[ωB97M-V//ωB97X-D3(BJ)] gas-phase protolysis Rh(EtCp)(cod) + CH3OH → Rh(CH3O)(cod) + EtCpH, EtCpH: 1-ethylcyclopentadiene, cod: 1,5-cyclooctadiene (remark: this method missed its lab check on activation energies; the saddle lies below the separated products): activation enthalpy at 298 K (from separated reactants, singlet path) = 109.1 kJ/mol
[LAK on r²SCAN geometries] a-In–Ga–Zn–O with cation ratio In:Ga:Zn = 4:1:1, Zn atom (bonded to 5 O at 1.96 to 2.34 Å), non-defective cell, melt-quench realization 6 (remark: such values missed their lab check; a learned potential made the glass): quadrupole coupling C_Q of ⁶⁷Zn = -15.7 MHz
[rev-vdW-DF2] outward hopping of atomic N at the Nb(110) facet, nitrogen at 1.6 atoms/nm², resurfacing from the most favorable site at most 2.15 Å deep to the most favorable surface site (remark: this method missed its lab check): overall barrier (without zero-point energy) = 0.86 eV, zero-point correction to the barrier = -0.03 eV, rate prefactor (300 °C) = 8.8e+12 s⁻¹
[HSE06 hybrid DFT] rutile stannic oxide, zinc–antimony complex (Zn_Sn–Sb_Sn), charge 0, spin 1/2, about Cs symmetry, nucleus: Sn with 6 O at 2.02 to 2.10 Å, 4.8 Å from the atom with the most spin, mean of 2 alike: net spin on the atom (in its Voronoi cell) = 0.000 electrons
[HSE06 hybrid DFT] MgO [Fm-3m], Pt on Mg's site, charge 0, spin 1, about Oh symmetry, nucleus: Pt with 6 O at 2.23 Å, part of the defect and with the most spin (remark: transition-metal guests' couplings missed their lab check; the orbital term is left out, and may be large): axial ¹⁹⁵Pt hyperfine coupling b (A∥ = a + 2b) = 0.00 MHz
[PBEsol ΔSCF on r²SCAN+rVV10 geometries] hydroxylated (0001) slab of hexagonal La2O3 (OH coverage: 10.0 nm⁻²), Hf atom (in C7H11HfN; bonded to N and 5 C, and to 2 O of the surface) of the adsorbed product of the step O-H* + O-Hf(C5H5)(NMe2)2* → (O)2Hf(C5H5)(NMe2)* + HNMe2 (earlier: HfCp(NMe2)3 binds at O-H and loses NMe2 as HNMe2), adsorbed at an areal density of 0.83/nm² (remark: not checked against measurements; one of several forms of this termination; the surface is metastable, as it has a lower form; the product may have lower forms; a little less sure, as it converged slowly; less sure for a transition metal in a compound): core-level Hf 4f7/2 binding-energy shift (relative to Hf bonded to 3 N and 5 C in gaseous HfCp(NMe2)3) = -1.18 eV
[r2SCAN meta-GGA] Na on Hf's site in amorphous Hf41Si11N48, mean over sites (remark: not checked against measurements; a learned potential made the glass; only 2 sites gave a value; sites were chosen for an easy hop of the host's atom): barrier to hop into a neighbouring Hf vacancy = 0.35 eV, activation energy of the vacancy hop relative to Hf's own (barrier difference less binding) = -0.89 eV
[r²SCAN+rVV10//rev-vdW-DF2] the reaction N2H4* → 2 NH2* on Mo(321) precovered with 2.7 CH2CHCH2 per nm², 1.11 nm² cell (remark: not checked against measurements; the layer rearranges into a higher form than its reference, and a lower one may exist): reaction energy (each species adsorbed separately) = -3.52 eV
[HSE06 ΔSCF on r²SCAN+rVV10 geometries] amorphous InGaZnO4 surface with OH at an areal density of 6.9 nm⁻², surface Ga atom (bonded to 3 O, and to N of the adsorbate; 1.2 Å below the adsorbate-free surface's top heavy atom) beside intact adsorbed Ga(NMe2)3, adsorbed at an areal density of 0.86/nm² (remark: its lab check passed, but had no case like this; one small patch, and a learned potential made the glass; the surface is metastable, as it has a lower form; its calibration, in a metal, may not carry over; a bond of the surface opens): core-level Ga 2p3/2 binding energy (from the vacuum level of the adsorbate-free surface, calibrated to one measured line) = 1122.32 eV
[non-spin-polarized r²SCAN+rVV10//rev-vdW-DF2 in VASP] the reaction cyclo[C(CH3)N(CH3)SiN(CH3)]* → SiN(C(CH3)(NCH3))(CH3)* on NiSi(010) (remark: the same calculation in rev-vdW-DF2 missed its lab check; these minima needn't be the lowest): forward barrier from the local minimum just before the transition state = 0.197 eV, reverse barrier from the local minimum just after the transition state = 0.073 eV
[r²SCAN+rVV10//rev-vdW-DF2] the reaction NiCp(NO)* → Ni(cyclo[CCHCHCHCH])(NO)* + H* on Si-terminated NiSi2(111) precovered with 5.2 I per nm², 1.15 nm² cell (remark: the same calculation in rev-vdW-DF2 missed its lab check on clean surfaces' barriers): energy of the transition state relative to the gas-phase reactant = 0.42 eV
[LC-ωPBE-D3(BJ)/SMD//B3LYP-D4] cleavage of the Si–N bond in the cluster model Si(OSiH3)(NH2)2–NHSiH3 of silicon oxynitride by OH⁻ and N(CH3)4⁺ in water, with 3 extra water molecules treated explicitly, 1 mol L⁻¹ preassembled etchant, via an associative pathway (remark: this method missed its lab check): Gibbs energy of the product complex relative to the separated reactants (25 °C) = -20.4 kJ/mol